Calculated properties

- Cu (Fm-3m), ordered alloy with indium at a site fraction x = 1/16 on the copper sublattice, Cu15In, no net charge, symmetry Im-3m, stretched along [110], other stresses zero: r2SCAN meta-GGA d(Cu–Cu) (most elongated Cu–Cu bond, tensile strain ε = 10%) 2.850 Å